Simulation summary

Compound  Space group  System  Method  Lattice constant a [Å]  Lattice constant c [Å]  Density [g/cm³]  Mean distance to the nearest neighbour [Å]  Shortest distance from Se to its first shell of neighbours [Å]  Longest distance from Se to its first shell of neighbours [Å]
Sn5SSe3Te  R3m, rhombohedral  ε_[0001] = +1.5%, uniaxial  r2SCAN  4.248  54.65  5.775  2.882  2.866  3.247